Simulation summary

[hybrid DFT (HSE06)] MnGe2SeTe2 (P3m1) (remark: not the ground state): computed band gap = 0.3 eV
[r2SCAN-L] In₂VNb₅ (I4/mmm): density of states within about 0.4 eV of the Fermi level = 0.682 states/eV per atom, energy of mixing from Nb3In and V3In in the P4/mmm structure = 29.28 meV/atom